[PBEsol] a single Rh adatom at a close-packed step of Au(100) (remark: the same calculation in r2SCAN+rVV10 missed its lab check on barriers; a lower route may have been missed; the adatom is metastable, as it's lower once it enters or rearranges the surface; functionals disagree on its spin): hopping barrier on the upper terrace = 1.308 eV, hopping barrier along the step's foot = 0.721 eV, barrier for descending the step by a hop, from its upper edge = 1.630 eV, Ehrlich-Schwoebel barrier by a hop (descent saddle less terrace saddle) = 0.259 eV, barrier for descending the step by exchange, from its upper edge = 0.441 eV, Ehrlich-Schwoebel barrier by exchange (descent saddle less terrace saddle) = -0.930 eV
[HSE06 (partly with r2SCAN force constants) + T-matrix and Boltzmann transport] corundum (aluminum(III) oxide), C dopant on an Al site (C_Al), charge -1, no free-carrier scattering, averaged over directions (remark: the same calculation in r2SCAN missed its lab check on dopants that give free carriers; the defect's scattering is probably a little low): lattice thermal conductivity at 300 K (1e17 defects/cm³) = 37.3 W/(m K), lattice thermal conductivity at 300 K (1e18 defects/cm³) = 37.2 W/(m K), lattice thermal conductivity at 300 K (1e19 defects/cm³) = 35.9 W/(m K), lattice thermal conductivity at 300 K (1e20 defects/cm³) = 28.3 W/(m K), lattice thermal conductivity at 300 K (1e21 defects/cm³) = 14.7 W/(m K)
[HSE06 ΔSCF on r2SCAN geometries] non-crystalline Ga-Zn oxide of metal composition Ga:Zn = 1:2, Zn atom (neighbours O at 1.89, 1.95 and 2.09 Å; H at 1.61 Å; nearest metal Zn at 2.89 Å; 1.61 Å from the defect) at interstitial H (charge -1; as H on metal; nearest metals Zn at 1.6 Å, Zn at 1.6 Å, Ga at 3.0 Å, Zn at 3.5 Å and Zn at 3.6 Å) (remark: not checked against measurements; a learned potential made the glass; usually not the lowest form at this charge; includes a lasting rearrangement of the glass; without the cell's charged background, about 0.2 eV higher per unit of positive charge): core-level Zn 2p binding-energy shift (relative to its element's mean in the defect-free film) = -0.06 eV
[r2SCAN+rVV10] SiO2 (amorphous, surface OH: 4.1 nm⁻²), band of the rock of CH3 bonded to N (the 3rd highest in wavenumber of 3 such; 2 modes per cell) at the reacting site before the step O-H* + (O)2Hf(C5H5)(NMe2)* → (O)3Hf(C5H5)* + HNMe2 (earlier: HfCp(NMe2)3 binds at O-H and loses NMe2 as HNMe2, then the grafted group loses NMe2 as HNMe2 to another O-H), 1.5 nm² cell (remark: such values missed their lab check in r2SCAN+rVV10; one small patch, and a learned potential made the glass): harmonic wavenumber (intensity-weighted mean) = 1079 cm-1, harmonic wavenumber with D in place of H = 831 cm-1
[transition-state theory on RPBE with r2SCAN+rVV10's prefactor] single Ag atom adsorbed on Re(0001) (remark: the same calculation in r2SCAN+rVV10 missed its lab check on barriers): rate per path of hopping in the easiest direction (25 °C) = 4.1e+10 s⁻¹
[r2SCAN+rVV10] H-terminated Si(110) (one H per surface Si atom), etch step (*Si)(*SiH)2Si• + CF3I(g) → (*Si)(*SiH)2SiI + CF3(g) (the dangling bond taking I from CF3I), 1.25 nm² cell: change in the cell's outward dipole (after the step, with any gaseous product gone, from the surface before the step) = -0.10 e Å
[DD-r2SCAN] monoclinic zirconium(IV) oxide (P21/c), complex formed by a Ge dopant on a Zr site and a Ta dopant on a Zr site (Ge_Zr–Ta_Zr), in its lowest form at each charge (remark: not checked against measurements): relaxation volume (charge -1, Fermi level at the valence band top) = 4.8 Å³, relaxation volume (charge -1, Fermi level at the conduction band bottom) = 4.5 Å³, slope of the formation energy with tensile biaxial strain in the (001) plane (charge -1, Fermi level at the valence band top) = -85 meV/%, slope of the formation energy with tensile strain under uniaxial stress along [100] (charge -1, Fermi level at the valence band top) = -77 meV/%
[r2SCAN ΔSCF on r2SCAN+rVV10 geometries] clean W(110) surface, C atom (bonded to H and 2 C, and to 3 W of the surface) of intact adsorbed Pt(MeCp)Me3, coverage 0.88 per nm² (remark: not checked against measurements; partly dissociated, with a bond stretched by over 18%; at best metastable, as a reacted form is lower): core-level C 1s binding-energy shift (relative to C bonded to H, 2 C and Pt in gaseous Pt(MeCp)Me3, 1.41, 1.43 and 2.33 Å from its heavy neighbours, after adding the adsorbate-free surface's work function) = -0.84 eV, initial-state part of the C 1s shift (relative to C bonded to H, 2 C and Pt in gaseous Pt(MeCp)Me3, 1.41, 1.43 and 2.33 Å from its heavy neighbours, after adding the adsorbate-free surface's work function) = 1.69 eV, final-state (screening) part of the C 1s shift (relative to C bonded to H, 2 C and Pt in gaseous Pt(MeCp)Me3, 1.41, 1.43 and 2.33 Å from its heavy neighbours, after adding the adsorbate-free surface's work function) = -2.53 eV
[r2SCAN+rVV10 on rev-vdW-DF2 geometries] bare rutile SnO2(110), ordered monolayer of the phosphonic acid C7H9O3P (R-PO(OH)2 → RPO3H* + H*, R = benzyl, H* on a surface anion) (remark: this kind of calculation missed its lab check; sensitive to the slab's thickness; at one density or more, not every molecule is bonded to the surface; at one density or more, a proton has passed between the heads, so the equation gives their average form; at one density or more, protons moved, so the layer isn't quite the equation's product): packing density with the lowest energy per molecule (out of 2.33, 3.11 and 4.66) = 2.33 molecules/nm²
[HSE06] P on Si's site with added H near the interface of HfO2/SiO2 on Si(001), 3.1 Å into the Si from interface 1, the upper (001) face of Si against SiO2 (remark: one site in one model; the passivant doesn't stay bonded at the defect; not checked against measurements): binding energy (positive if bound) relative to a free H atom (Fermi level at the VBM of Si) = 1.09 eV, binding energy (positive if bound) relative to a free H atom (Fermi level at mid-gap of Si) = 1.36 eV, binding energy (positive if bound) relative to a free H atom (Fermi level at the CBM of Si) = 1.92 eV
[DD-PBE0 on HSE06 geometries] zirconium(IV) silicate (I41/amd), complex formed by a La dopant on a Zr site and a La dopant on a Zr site (La_Zr–La_Zr), charge -1, spin 1/2, about Cs symmetry, nucleus: Si with 4 O at 1.60 to 1.62 Å, 1.62 Å from the atom with the most spin: net spin on the atom (in its Voronoi cell) = -0.015 electrons
[LAK on r2SCAN geometries] non-crystalline In-Zn oxide of metal composition In:Zn = 5:1, O atom (bonded to 3 In and 1 Zn; 3.42 Å from the defect) at an O vacancy (charge 0; the missing O was bonded to 3 In; nearest metals In at 1.6 Å, In at 1.7 Å, In at 2.0 Å and In at 3.8 Å) (remark: such values missed their lab check; a learned potential made the glass): quadrupole coupling C_Q of ¹⁷O = 2.01 MHz
[ωB97M-V/SMD//B3LYP-D4] the aqueous reaction H2O2 + GeF(OH)2(GeH3) → H2O + GeF(OH)2(OGeH3), undissociated molecules at 1 mol/L in pure water, no explicit solvent (remark: checked against only a few measurements): Gibbs energy of reaction at 25 °C = -352.3 kJ/mol, electronic energy of reaction = -367.3 kJ/mol
[r2SCAN+rVV10] TaCl5 adsorbed on bare Pd(111), coverage 0.95 per nm², intact: deformation energy of the surface = 0.09 eV, deformation energy of the adsorbate = 2.14 eV, interaction energy of the deformed adsorbate and surface = -5.15 eV, nonlocal dispersion term of the adsorption energy = -0.92 eV, zero-point energy change on adsorption = 0.00 eV, highest harmonic wavenumber of the adsorbate = 351 cm-1
[a mean-field microkinetic model on optB88-vdW//rev-vdW-DF2 (worse than guessing on published processes)] thermal MoSi2 ALD on Si-terminated hexagonal MoSi2(10-11) using a MoOCl4/SiH2I2 pulse sequence, doses: 10 Pa for 2 s then 100 Pa for 10 s, with 5 s purges (remark: this model missed its lab check; some by-products' volatility is assumed; saturation is unsure, as dense layers rebuild the surface; self-limited growth; the amount may depend on the film's assumed reach): net Mo growth per cycle (400 °C) = 0.53 atoms/nm², net Si growth per cycle (400 °C) = 1.1 atoms/nm²
[r2SCAN+rVV10] H-covered 4H-SiC(0001) with one adatom bound to each topmost Si, etch step (*C)3Si• + ClF3(g) → (*C)3SiF + ClF2(g) (the dangling bond taking F from ClF3), 0.98 nm² cell (remark: on the hexagonally stacked one of this polytype's two terraces): highest occupied level of the slab (before the step, relative to vacuum) = -5.37 eV, lowest unoccupied level of the slab (before the step, relative to vacuum) = -3.63 eV
[transition-state theory on rev-vdW-DF2//r2SCAN+rVV10] bare InP film surface, (110) orientation, reaction AlMe3 → AlMe2* + Me* (dissociative adsorption), 1.47 nm² cell (remark: r2SCAN+rVV10 missed its lab check on barriers): log10 of the rate of crossing the barrier in s⁻¹ (from the gas at 1 Torr, per free site, 400 °C) = 4.7, log10 of the rate constant of crossing the barrier in s⁻¹ (from the adsorbed state, 100 °C) = 7.5, log10 of the rate constant of crossing the barrier in s⁻¹ (from the adsorbed state, 200 °C) = 8.7, log10 of the rate constant of crossing the barrier in s⁻¹ (from the adsorbed state, 300 °C) = 9.5, log10 of the rate constant of crossing the barrier in s⁻¹ (from the adsorbed state, 400 °C) = 10.1
[r2SCAN-D4/SMD//B3LYP-D4] the aqueous cleavage of the Si-Ge bond of SiH2(GeH3)-GeH3 (a cluster model of SiGe) by HF, no further explicit waters, etchant at 1 mol/L, direct path with no adduct (remark: this method missed its lab check): Gibbs energy of the reactant complex relative to the separated reactants (25 °C) = 20.2 kJ/mol, Gibbs energy of the transition state relative to the separated reactants (Si-F forms, Si-Ge breaks and H transfer, 25 °C) = 174.1 kJ/mol, Gibbs energy of the product complex relative to the separated reactants (25 °C) = -66.2 kJ/mol
[PBEsol on HSE06 geometries] HfO2/SiO2 on strained Si0.75Ge0.25(001) with the in-plane lattice constant of Si, Si dangling bond (backed by two Ge and one O) with B in place of the Si (charge 0; 0.9 Å into the Si0.75Ge0.25 from the Si0.75Ge0.25/SiO2 interface at the channel's lower face; nearest its centre are B at 0.0 Å, O at 1.3 Å and Ge at 2.1 Å) in a stack (remark: atoms' shifts narrowly missed their lab check; one small model of the interface; the alloy is an ordered stand-in): initial-state Si 2p binding-energy shift caused by the defect (one atom 4.4 Å from the defect's centre) = -0.05 eV
[r2SCAN+rVV10] 6-layer stack of BN in Ab Bc Ab Ca Bc Ca stacking, sites lettered from the bottom, anions in capitals: lattice constant (fixed at the lone layer's) = 2.498 Å, electrostatic potential step (vacuum above minus below) = -134.2 mV, out-of-plane 2D polarization (positive upward) = -1.188 pC/m
[CCSD(T) with a fixed core hole on r2SCAN+rVV10 geometries] gaseous acetaldehyde (MeCHO), C atom (bonded to 3 H and C), isolated molecule: core-level C 1s binding-energy shift (relative to C bonded to 4 H in gaseous CH4) = 0.58 eV
[r2SCAN ΔSCF on r2SCAN+rVV10 geometries] clean monoclinic HfO2(-111) surface, Cl atom (in Cl5W; bonded to W; Cl-W 2.34 Å) of reacted WCl6 (split into Cl5W (on Hf and O) and Cl (on Hf)), coverage 0.76 per nm² (remark: not checked against measurements; other products may be lower): initial-state part of the Cl 2p3/2 shift (relative to Cl bonded to W in gaseous WCl6) = -1.13 eV
[r²SCAN] H_O in a-InWO (In:W = 5:1), charge -1, with H bonded to W at 1.83 Å, and 2.33 Å from the nearest O (remark: a learned potential made the glass; this method's wavenumbers just missed their lab check): highest harmonic wavenumber of H = 1550 cm-1, Bader charge of H = -0.49 e
[r2SCAN ΔSCF on r2SCAN+rVV10 geometries] hydroxylated wurtzite ZnO(10-10) with 3.0 on-top OH, 3.0 μ-OH and 3.0 H2O per square nanometre, C atom (in C2H6Al; bonded to 3 H and Al; one of 2 alike) of the adsorbed product of the step O-H* + AlMe3 → O-AlMe2* + CH4, coverage 0.75 per nm² (remark: its lab check passed, but had no case like this; the product may have lower forms): core-level C 1s binding energy (from the vacuum level of the adsorbate-free surface, calibrated to one measured line) = 287.85 eV